DFT results

Mn3 Rh1 Te8 (R$\bar{3}$m)
functional: r2SCAN+rVV10
electronic density of states N(E$_F$) with SO coupling: 0.36 per eV per atom

Pb2Te3 (C2/c)
functional: r2SCAN+rVV10
electric field gradient (EFG) V$_{zz}$ at lead nuclei: 11.3 ×10²¹ V/m²
Pb quadrupolar asymmetry parameter η$_Q$: 0.58

Ca2 Cr3 O8 (P$\bar{1}$)
functional: r2SCAN+U
formation energy per atom: -2.5 eV/atom

Au2 Ni1 Sc4 Zn1 (R$\bar{3}$m)
functional: r²SCAN
electric field gradient (EFG) V$_{zz}$ at nickel nuclei: 0.72 ×10²¹ V/m²
Ni quadrupolar asymmetry parameter η$_Q$: 0.00
absolute value of eQV_zz/h at the nickel nucleus: 2.82 MHz
highest zero-field quadrupole resonance frequency of the Ni nuclei: 1.41 MHz
electric field gradient (EFG) V$_{zz}$ at zinc nuclei: -1.24 ×10²¹ V/m²
Zn quadrupolar asymmetry parameter η$_Q$: 0.00